When a C atom (in a molecule with no bond to the surface; bonded to 3 C and Ru; one of 3 alike) of intact adsorbed (2,4-dimethylpentadienyl)(ethylcyclopentadienyl)ruthenium on OH-terminated amorphous SiO2 (4.1 OH nm⁻²) (coverage 0.69 per nm²) is calculated with r²SCAN on r²SCAN+rVV10 geometries (remark: one small patch, and a learned potential made the glass; the surface is metastable, as it has a lower form), the Bader charge of C (ground state) is -0.09 e, the Bader charge of C (with the core hole, counting its charge) is -1.19 e, the adsorbate's gain of Bader electrons with the core hole (which overstates the charge transfer) is 0.06 and the range of the initial-state C 1s shifts over the like atoms (highest less lowest) is 0.31 eV.
We ran r²SCAN on r²SCAN+rVV10 geometries on a C atom (in C4F5; bonded to F and C, and to O of the surface) of reacted hexafluorobutadiene (split into F (on Ru) and C4F5 (on O and Ru)) on Ru(0001)-p(2×2)-O (θ = 1/4, hcp sites) (coverage 0.99 per nm²) (remark: other products may be lower) and found that its Bader charge of C (ground state) is 1.60 e, its Bader charge of C (with the core hole, counting its charge) is 0.49 e and its adsorbate's gain of Bader electrons with the core hole (which overstates the charge transfer) is 1.51.